Computed values

compound, case, method, remark, BE(Cl 2p3/2) relative to E_vac of the surface prior to adsorption (single-line experimental calibration) [eV]
clean monoclinic HfO2(001) slab, "Cl atom (bonded to Ti, and to Hf of the surface) of intact adsorbed TiCl4, surface concentration Γ = 0.95 nm⁻²", r2SCAN ΔSCF on r2SCAN+rVV10 geometries, "its lab check passed, but had no case like this; the surface is metastable, as it has a lower form; at best metastable, as a reacted form is lower", 204.91